According to DFT (LDA), CoCuIn₂ (P4/mmm) (remark: not the ground state) has a mean density of states in a window of roughly ±0.2 eV centred on EF of 0.483 states/eV per atom, a mean magnitude of the group velocity on the Fermi surface of 5.015 10⁵ m/s, a spin polarisation near the Fermi level of -19.89 % and a maximum atom-resolved spin moment of 0.554 μ_B. According to LDA+SOC, Ga₃N₂Sb (P3m1) ((0001) biaxial strain, ε = +1.5%) (remark: doubtful: the k-mesh, or the interpolation on it, may be too coarse) has a mean density of states in a window of roughly ±0.2 eV centred on EF of 0.188 states/eV per atom. At the DFT-r2SCAN level, Au₄NBr (I-4m2) shows a mean density of states in a window of roughly ±0.2 eV centred on EF of 0.153 states/eV per atom. At the DFT (LDA) level, CaPd₂As₂ (I4/mmm) ((001) biaxial strain, ε = +2%) shows a mean density of states in a window of roughly ±0.2 eV centred on EF of 0.368 states/eV per atom.